Simulation summary

With r²SCAN, we obtain for an In atom (neighbours O at 2.07, 2.16, 2.18, 2.20 and 2.52 Å; H at 1.86 Å; nearest metal Ga at 3.01 Å; 1.86 Å from the defect) at an O vacancy holding one H (charge -1; as H on metal; the missing O was bonded to 3 In; nearest metals In at 1.9 Å, In at 2.0 Å, In at 2.2 Å, Zn at 3.0 Å and In at 3.1 Å) in InGaZnO4 with an amorphous structure (remark: not checked against measurements; a learned potential made the glass; it may ionize in a larger cell; metals trap two of the electrons, and in HSE06 such forms are almost never as stable as charge +1; without the cell's charged background, about 0.2 eV higher per unit of positive charge; with the core hole its sign may differ) an initial-state contribution to the In 1s binding energy shift from the average over In atoms in the defect-free film of 0.09 eV and an initial-state ΔBE(In 1s) vs. the same atom without the defect of 0.62 eV.